DFT results

At the r2SCAN level, an interstitial metal atom, Na, in organosilicate low-k dielectric (SiCOH) with [CH3]/[Si] = 2/3 (q = +1, cell-to-cell mean) (remark: the glass is a bond-switching model) shows a Q_Bader(Na) at the initial minimum of the migration path of 0.91 e, a total magnetisation at the starting point of the migration path of 0 μB, a nearest-neighbour distance of Na in the initial state of migration of 2.34 Å and a network deformation energy of the glass in the initial configuration of the diffusion hop of 0.47 eV.
According to r2SCAN, Na interstitial in a-Ta2N (atom relaxed after insertion at the largest voids, unweighted mean over sites) (remark: a learned potential made the glass) has a Bader charge of Na at the saddle point of the lowest-barrier hop of 0.76 e, a volume assigned to sodium by Bader partitioning at the transition state of the lowest-activation-energy hop of 6.9 Å3, a local moment on the Na atom at the top of the lowest migration barrier of 0.0 μB and a shortest interatomic distance to Na at the saddle point of the minimum-barrier jump of 2.14 Å.
According to r2SCAN, Na interstitial in a-TiSi (atom relaxed after insertion at the largest voids, unweighted mean over sites) (remark: a learned potential made the glass) has a Bader partial charge of sodium at rest, not at the saddle point of 0.75 e, an atoms-in-molecules (AIM) volume of Na at its stable site of 7.3 Å3, a Na magnetic moment at the energy minimum of 0.0 μB and a minimum interatomic distance to Na at its resting site of 2.63 Å.
At the r²SCAN+rVV10 level, one Na atom on free-standing monolayer h-BN with a single B vacancy, at 2% biaxial tension (where it lands) shows a Bader charge of Na of 0.89 e, a Hirshfeld moment on Na of 0.01 μB, a total magnetic moment of 2 μB and a shortest Na-N distance of 2.33 Å.
According to r²SCAN+rVV10, single Na atom on free-standing ML 1H-MoS2 with an in-plane S divacancy, both vacancies in the top face at adjacent sites (adsorbed state for incidence from below) has a Bader charge of Na of 0.91 e, a Hirshfeld moment on Na of 0.00 μB, a total magnetic moment of 1 μB and a shortest Na-S distance of 2.74 Å.
At the r²SCAN+rVV10 level, isolated Na atom on a suspended pristine 1T-ZrS2 monolayer (at the relaxed adatom position) shows a Bader charge of Na of 0.90 e and a shortest Na-S distance of 2.74 Å.
At the r2SCAN level, Na on the Si site in cobalt disilicide (Fm-3m) shows a Bader charge on Na of 0.73 e, an atomic magnetic moment of sodium of 0.0 μB, a V_rel of 8.3 Å3, a minimum Na-Co distance of 2.41 Å and a minimum Na-Si distance of 2.74 Å.
At the r2SCAN level, a defect pair of a vacancy on the O sublattice and Na on the Zn site in zinc oxide (charge -1, atom: Na with 3 O at 2.16 to 2.18 Å, part of the defect) (remark: the vacancy's electrons may be shared out unevenly) shows a ground-state q_Bader(Na) of 0.83 e.
According to r²SCAN+rVV10, one Na atom on free-standing monolayer 1H-WS2 with two neighbouring S vacancies in the upper face (where it lands from below) has a Bader charge of Na of 0.90 e, a Hirshfeld moment on Na of 0.00 μB, a total magnetic moment of 1 μB and a shortest Na-S distance of 2.74 Å.
According to r2SCAN, Na dissolved interstitially in a-SiCN:H with 39% H (q = +1, cell-to-cell mean) (remark: the glass is a bond-switching model) has a Q_Bader(Na) at the initial minimum of the migration path of 0.90 e, a total magnetisation at the starting point of the migration path of 0 μB, a nearest-neighbour distance of Na in the initial state of migration of 2.37 Å and a network deformation energy of the glass in the initial configuration of the diffusion hop of 0.35 eV.
According to r2SCAN, an extra Na atom in amorphous ZrSiO4 (charge +1, mean over cells) (remark: a learned potential made the glass) has a q_Bader(Na) at the migration saddle of 0.88 e, a M_tot at the migration TS of 0 μB, a first-neighbor distance of Na at the saddle point for migration of 2.10 Å and an E_strain of the glass (transition state of migration) of 0.90 eV.
According to r2SCAN, Na on the Ni site in nickel monoaluminide (Pm-3m) has a Bader charge on Na of 0.70 e, an atomic magnetic moment of sodium of 0.0 μB, a V_rel of 9.9 Å3, a minimum Na-Al distance of 2.60 Å and a minimum Na-Ni distance of 2.87 Å.
According to r²SCAN (VASP), interstitial Na atom at a coherent twin interface on the (111) plane of germanium (Fd-3m) (in the q = +1 charge state) has a Q_Bader(Na), lowest-energy fault site of 0.8 e, a minimum Na–Ge separation for the most stable site within the fault of 2.739 Å, a Q_Bader(Na), far from the fault of 0.8 e and a distance from Na to its nearest Ge neighbor in the bulk-like region far from the fault of 2.606 Å.
According to r2SCAN, Na_{i} migration in zirconium nitride (Fm-3m) has a sodium Bader net charge in the minimum-energy state of 0.73 e, a magnetic moment of Na in the lowest-energy state of 0.0 μB, a relaxation volume Ω_rel of the lowest-energy state of 16.2 Å3, a nearest sodium-nitrogen separation in the lowest-energy state of 2.08 Å and a nearest sodium-zirconium separation in the lowest-energy state of 2.33 Å.
At the r2SCAN level, Na interstitial in a-CaMgSi2O6 (q = +1, cell-to-cell mean) (remark: a learned potential made the glass) shows a q_Bader(Na) at the migration saddle of 0.86 e, a M_tot at the migration TS of 0 μB, a first-neighbor distance of Na at the saddle point for migration of 2.18 Å and an E_strain of the glass (transition state of migration) of 1.22 eV.
At the r2SCAN level, a single Na interstitial in amorphous SiO2 containing one OH group for every six Si atoms (q = +1, cell-to-cell mean) (remark: the glass is a bond-switching model) shows a q_Bader(Na) at the migration saddle of 0.92 e, a M_tot at the migration TS of 0 μB, a first-neighbor distance of Na at the saddle point for migration of 2.27 Å and an E_strain of the glass (transition state of migration) of 0.50 eV.